First-principles data

Q: What does binary-encounter-Bethe (BEB) theory on Hartree-Fock orbitals with an ωB97M-V threshold give for gaseous Si(nBu)F2 (name: butyldifluorosilicon) (remark: not checked against measurements)?
A: The total electron-impact ionization cross section at 70 eV is 14.3 Å², the total electron-impact ionization cross section at 100 eV is 14.3 Å², the total electron-impact ionization cross section at 200 eV is 11.8 Å², the total electron-impact ionization cross section at 500 eV is 7.13 Å² and the total electron-impact ionization cross section at 1000 eV is 4.38 Å².

Task: estimate the binary-encounter-Bethe (BEB) theory on Hartree-Fock orbitals with an ωB97M-V threshold result for gaseous [AlI3]2 (name: aluminium triiodide dimer) (remark: not checked against measurements).
Answer: total electron-impact ionization cross section at 70 eV 33.8 Å², total electron-impact ionization cross section at 100 eV 30.7 Å², total electron-impact ionization cross section at 200 eV 22.2 Å², total electron-impact ionization cross section at 500 eV 12.1 Å² and total electron-impact ionization cross section at 1000 eV 7.09 Å²

Q: What does binary-encounter-Bethe (BEB) theory on Hartree-Fock orbitals with an ωB97M-V threshold give for gaseous CoI (name: cobalt monoiodide) (remark: not checked against measurements; Hartree-Fock's electronic state may differ from DFT's)?
A: The total electron-impact ionization cross section at 70 eV is 8.67 Å², the total electron-impact ionization cross section at 100 eV is 8.01 Å², the total electron-impact ionization cross section at 200 eV is 6.11 Å², the total electron-impact ionization cross section at 500 eV is 3.61 Å² and the total electron-impact ionization cross section at 1000 eV is 2.22 Å².

Q: What does binary-encounter-Bethe (BEB) theory on Hartree-Fock orbitals with an ωB97M-V threshold give for gaseous RhCl(CO) (name: carbonylchlororhodium) (remark: not checked against measurements; Hartree-Fock's electronic state may differ from DFT's; a ground state's spin is unsure)?
A: The total electron-impact ionization cross section at 70 eV is 10.7 Å², the total electron-impact ionization cross section at 100 eV is 10.6 Å², the total electron-impact ionization cross section at 200 eV is 8.75 Å², the total electron-impact ionization cross section at 500 eV is 5.32 Å² and the total electron-impact ionization cross section at 1000 eV is 3.27 Å².

Q: What does binary-encounter-Bethe (BEB) theory on Hartree-Fock orbitals with an ωB97M-V threshold give for gaseous Sn(NH2)2 (name: diamidotin) (remark: not checked against measurements)?
A: The total electron-impact ionization cross section at 70 eV is 9.39 Å², the total electron-impact ionization cross section at 100 eV is 8.93 Å², the total electron-impact ionization cross section at 200 eV is 6.88 Å², the total electron-impact ionization cross section at 500 eV is 3.96 Å² and the total electron-impact ionization cross section at 1000 eV is 2.38 Å².

Task: estimate the binary-encounter-Bethe (BEB) theory on Hartree-Fock orbitals with an ωB97M-V threshold result for gaseous ReO2 (name: rhenium dioxide) (remark: not checked against measurements; Hartree-Fock's electronic state may differ from DFT's).
Answer: total electron-impact ionization cross section at 70 eV 6.63 Å², total electron-impact ionization cross section at 100 eV 6.76 Å², total electron-impact ionization cross section at 200 eV 5.79 Å², total electron-impact ionization cross section at 500 eV 3.63 Å² and total electron-impact ionization cross section at 1000 eV 2.26 Å²

Task: estimate the binary-encounter-Bethe (BEB) theory on Hartree-Fock orbitals with an ωB97M-V threshold result for gaseous Ru(EtCp)Me(CO)2 (name: dicarbonyl(ethylcyclopentadienyl)(methyl)ruthenium) (remark: not checked against measurements; Hartree-Fock's electronic state may differ from DFT's).
Answer: total electron-impact ionization cross section at 70 eV 28.0 Å², total electron-impact ionization cross section at 100 eV 27.8 Å², total electron-impact ionization cross section at 200 eV 22.7 Å², total electron-impact ionization cross section at 500 eV 13.6 Å² and total electron-impact ionization cross section at 1000 eV 8.32 Å²

Task: estimate the binary-encounter-Bethe (BEB) theory on Hartree-Fock orbitals with an ωB97M-V threshold result for gaseous In(acac)3 (name: tris(acetylacetonato)indium) (remark: not checked against measurements).
Answer: total electron-impact ionization cross section at 70 eV 44.8 Å², total electron-impact ionization cross section at 100 eV 44.8 Å², total electron-impact ionization cross section at 200 eV 37.1 Å², total electron-impact ionization cross section at 500 eV 22.5 Å² and total electron-impact ionization cross section at 1000 eV 13.9 Å²

Q: What does binary-encounter-Bethe (BEB) theory on Hartree-Fock orbitals with an ωB97M-V threshold give for gaseous Co(NO) (name: nitrosylcobalt) (remark: not checked against measurements; its ionization threshold is unsure; Hartree-Fock's electronic state may differ from DFT's; a ground state's spin is unsure; spin-contaminated; lacks the spin-orbit correction)?
A: The total electron-impact ionization cross section at 70 eV is 5.99 Å², the total electron-impact ionization cross section at 100 eV is 6.05 Å², the total electron-impact ionization cross section at 200 eV is 5.26 Å², the total electron-impact ionization cross section at 500 eV is 3.43 Å² and the total electron-impact ionization cross section at 1000 eV is 2.19 Å².

Task: estimate the binary-encounter-Bethe (BEB) theory on Hartree-Fock orbitals with an ωB97M-V threshold result for gaseous OsH (name: osmium monohydride) (remark: not checked against measurements; Hartree-Fock's electronic state may differ from DFT's).
Answer: total electron-impact ionization cross section at 70 eV 6.53 Å², total electron-impact ionization cross section at 100 eV 6.20 Å², total electron-impact ionization cross section at 200 eV 4.83 Å², total electron-impact ionization cross section at 500 eV 2.83 Å² and total electron-impact ionization cross section at 1000 eV 1.72 Å²

Q: What does binary-encounter-Bethe (BEB) theory on Hartree-Fock orbitals with an ωB97M-V threshold give for gaseous GaMe3 (name: trimethylgallium (TMGa)) (remark: not checked against measurements)?
A: The total electron-impact ionization cross section at 70 eV is 12.4 Å², the total electron-impact ionization cross section at 100 eV is 12.0 Å², the total electron-impact ionization cross section at 200 eV is 9.55 Å², the total electron-impact ionization cross section at 500 eV is 5.73 Å² and the total electron-impact ionization cross section at 1000 eV is 3.55 Å².

Q: What does binary-encounter-Bethe (BEB) theory on Hartree-Fock orbitals with an ωB97M-V threshold give for gaseous Pt(CO)3(PH3) (name: tricarbonyl(phosphine)platinum) (remark: not checked against measurements; Hartree-Fock's electronic state may differ from DFT's)?
A: The total electron-impact ionization cross section at 70 eV is 17.3 Å², the total electron-impact ionization cross section at 100 eV is 17.3 Å², the total electron-impact ionization cross section at 200 eV is 14.4 Å², the total electron-impact ionization cross section at 500 eV is 8.78 Å² and the total electron-impact ionization cross section at 1000 eV is 5.41 Å².

Task: estimate the binary-encounter-Bethe (BEB) theory on Hartree-Fock orbitals with an ωB97M-V threshold result for gaseous SiPhF2 (name: difluoro(phenyl)silicon) (remark: not checked against measurements).
Answer: total electron-impact ionization cross section at 70 eV 15.8 Å², total electron-impact ionization cross section at 100 eV 15.8 Å², total electron-impact ionization cross section at 200 eV 13.0 Å², total electron-impact ionization cross section at 500 eV 7.85 Å² and total electron-impact ionization cross section at 1000 eV 4.82 Å²

Q: What does binary-encounter-Bethe (BEB) theory on Hartree-Fock orbitals with an ωB97M-V threshold give for gaseous GeCl2(OMe2) (name: dichloro(dimethyl ether)germanium) (remark: not checked against measurements)?
A: The total electron-impact ionization cross section at 70 eV is 16.5 Å², the total electron-impact ionization cross section at 100 eV is 16.0 Å², the total electron-impact ionization cross section at 200 eV is 12.5 Å², the total electron-impact ionization cross section at 500 eV is 7.25 Å² and the total electron-impact ionization cross section at 1000 eV is 4.37 Å².

Task: estimate the binary-encounter-Bethe (BEB) theory on Hartree-Fock orbitals with an ωB97M-V threshold result for gaseous Mg(OH)(OMe) (name: hydroxo(methoxo)magnesium) (remark: not checked against measurements).
Answer: total electron-impact ionization cross section at 70 eV 9.06 Å², total electron-impact ionization cross section at 100 eV 8.96 Å², total electron-impact ionization cross section at 200 eV 7.31 Å², total electron-impact ionization cross section at 500 eV 4.39 Å² and total electron-impact ionization cross section at 1000 eV 2.68 Å²

Task: estimate the binary-encounter-Bethe (BEB) theory on Hartree-Fock orbitals with an ωB97M-V threshold result for gaseous Ge(vinyl)4 (name: tetravinylgermane) (remark: not checked against measurements).
Answer: total electron-impact ionization cross section at 70 eV 22.7 Å², total electron-impact ionization cross section at 100 eV 21.8 Å², total electron-impact ionization cross section at 200 eV 17.0 Å², total electron-impact ionization cross section at 500 eV 9.80 Å² and total electron-impact ionization cross section at 1000 eV 5.90 Å²

Q: What does binary-encounter-Bethe (BEB) theory on Hartree-Fock orbitals with an ωB97M-V threshold give for gaseous Zr(vinyl)(OMe)3 (name: trimethoxo(vinyl)zirconium) (remark: not checked against measurements; Hartree-Fock's electronic state may differ from DFT's)?
A: The total electron-impact ionization cross section at 70 eV is 21.5 Å², the total electron-impact ionization cross section at 100 eV is 21.3 Å², the total electron-impact ionization cross section at 200 eV is 17.5 Å², the total electron-impact ionization cross section at 500 eV is 10.5 Å² and the total electron-impact ionization cross section at 1000 eV is 6.43 Å².

Task: estimate the binary-encounter-Bethe (BEB) theory on Hartree-Fock orbitals with an ωB97M-V threshold result for gaseous tmeda (name: tetramethylethylenediamine) (remark: not checked against measurements).
Answer: total electron-impact ionization cross section at 70 eV 20.5 Å², total electron-impact ionization cross section at 100 eV 20.1 Å², total electron-impact ionization cross section at 200 eV 16.1 Å², total electron-impact ionization cross section at 500 eV 9.48 Å² and total electron-impact ionization cross section at 1000 eV 5.76 Å²

Q: What does binary-encounter-Bethe (BEB) theory on Hartree-Fock orbitals with an ωB97M-V threshold give for gaseous WO2(OMe) (name: methoxodioxotungsten) (remark: not checked against measurements; Hartree-Fock's electronic state may differ from DFT's)?
A: The total electron-impact ionization cross section at 70 eV is 10.2 Å², the total electron-impact ionization cross section at 100 eV is 10.4 Å², the total electron-impact ionization cross section at 200 eV is 8.89 Å², the total electron-impact ionization cross section at 500 eV is 5.53 Å² and the total electron-impact ionization cross section at 1000 eV is 3.44 Å².

Q: What does binary-encounter-Bethe (BEB) theory on Hartree-Fock orbitals with an ωB97M-V threshold give for gaseous PdO (name: palladium monoxide) (remark: not checked against measurements; Hartree-Fock's electronic state may differ from DFT's)?
A: The total electron-impact ionization cross section at 70 eV is 6.88 Å², the total electron-impact ionization cross section at 100 eV is 6.98 Å², the total electron-impact ionization cross section at 200 eV is 6.01 Å², the total electron-impact ionization cross section at 500 eV is 3.80 Å² and the total electron-impact ionization cross section at 1000 eV is 2.38 Å².

Task: estimate the binary-encounter-Bethe (BEB) theory on Hartree-Fock orbitals with an ωB97M-V threshold result for gaseous AlF(NH2) (name: amidofluoroaluminium) (remark: not checked against measurements).
Answer: total electron-impact ionization cross section at 70 eV 6.15 Å², total electron-impact ionization cross section at 100 eV 6.07 Å², total electron-impact ionization cross section at 200 eV 4.95 Å², total electron-impact ionization cross section at 500 eV 3.00 Å² and total electron-impact ionization cross section at 1000 eV 1.84 Å²

Q: What does binary-encounter-Bethe (BEB) theory on Hartree-Fock orbitals with an ωB97M-V threshold give for gaseous InCl(NMe3) (name: chloro(trimethylamine)indium) (remark: not checked against measurements)?
A: The total electron-impact ionization cross section at 70 eV is 17.7 Å², the total electron-impact ionization cross section at 100 eV is 17.2 Å², the total electron-impact ionization cross section at 200 eV is 13.8 Å², the total electron-impact ionization cross section at 500 eV is 8.19 Å² and the total electron-impact ionization cross section at 1000 eV is 5.01 Å².

Task: estimate the binary-encounter-Bethe (BEB) theory on Hartree-Fock orbitals with an ωB97M-V threshold result for gaseous AlCl(OSiMe3) (name: chloro(trimethylsiloxo)aluminium) (remark: not checked against measurements).
Answer: total electron-impact ionization cross section at 70 eV 18.7 Å², total electron-impact ionization cross section at 100 eV 18.0 Å², total electron-impact ionization cross section at 200 eV 14.1 Å², total electron-impact ionization cross section at 500 eV 8.16 Å² and total electron-impact ionization cross section at 1000 eV 4.92 Å²

Task: estimate the binary-encounter-Bethe (BEB) theory on Hartree-Fock orbitals with an ωB97M-V threshold result for gaseous HfCpCl3 (name: trichloro(cyclopentadienyl)hafnium) (remark: not checked against measurements; Hartree-Fock's electronic state may differ from DFT's).
Answer: total electron-impact ionization cross section at 70 eV 22.5 Å², total electron-impact ionization cross section at 100 eV 21.9 Å², total electron-impact ionization cross section at 200 eV 17.2 Å², total electron-impact ionization cross section at 500 eV 10.0 Å² and total electron-impact ionization cross section at 1000 eV 6.08 Å²